According to MACE-MPA-0 (machine-learned potential), the (100) surface plane of USi₂ (space group I4₁/amd, no. 141) (film 5.8 angstroms in thickness) has a specific surface energy of 1.53 J/m^2.
At the HSE level, the (100) surface plane of TiVW (space group P4/nmm, no. 129) (film 7.7 angstroms in thickness) (remark: doubtful: it includes the strain energy of another functional's geometry) shows a specific surface energy of 2.59 J/m^2.